DFT results

- C2H5NO2 dissolved in water, singlet, protonated at O on N and amide N; ligand, in any protonation state: acetohydroxamate: ωB97M-V/SMD//B3LYP-D4 with no outer waters IAO partial charge of the most negatively charged donor atom -0.68 e, charge of the most positive hydrogen atom in the intrinsic atomic orbital basis 0.414 e